First-principles data

Task: estimate the DFT (r2SCAN) result for Ga3Pd2RhSc3 (P-62m).
Answer: volume 16.9 Å³ per atom

Q: What does DFT (r2SCAN) give for RuK2Cs2O4 (C2/m)?
A: The volume is 21.5 Å³ per atom.

Q: What does DFT (r2SCAN) give for OsCuBa2O6 (I4/mmm)?
A: The volume is 13.3 Å³ per atom.

Q: What does DFT (r2SCAN) give for RhPd5In6 (Cmmm)?
A: The volume is 17.3 Å³ per atom.